Simulation summary

## Cs2Mo3O(PO4)(P2O7)2 (space group P2_1/m)
r2SCAN+U results
conduction-band effective mass along b: 2.9 m_e

## La5AuZn4 (space group P4/mmm)
r2SCAN meta-GGA results
ρλ along the worst axis: 21.6 ×10⁻¹⁶ Ω m²
spin polarization of the current: 1 %

## Ca6SbAs3 (space group Cmc21)
r2SCAN with spin–orbit coupling results
spin-splitting energy ΔE (VB): 0.00 meV
spin-splitting energy ΔE (CB): 0.00 meV

## CaGeSe2 (space group Pm)
r2SCAN+rVV10 results
C11: 75.5 GPa
C12: 38.8 GPa
C13: 9.3 GPa
C22: 94.4 GPa
C23: 11.5 GPa
C33: 105 GPa

## Y6SnSe3S2 (space group C2/m)
r2SCAN meta-GGA results
absorption cross section per particle volume (C_abs/V) for a small sphere immersed in water, 400 to 700 nm: 27 μm²/μm³
absorption cross section per particle volume (C_abs/V) for a small sphere immersed in water, 700 to 1350 nm: 14 μm²/μm³

## YCuSnSe3 (space group P2_1/m)
r2SCAN+rVV10 results
calculated density: 5.81 g/cc

## LuFe4Al8 (space group I4/mmm)
r2SCAN meta-GGA results
minimum Fe–Fe interatomic distance: 2.49 Å
first-neighbor distance r(Fe–Al): 2.51 Å
first-neighbor distance r(Lu–Al): 2.94 Å

## CaZnAsI (space group R-3m)
r2SCAN+rVV10 results
formation energy per atom: -1.2 eV atom⁻¹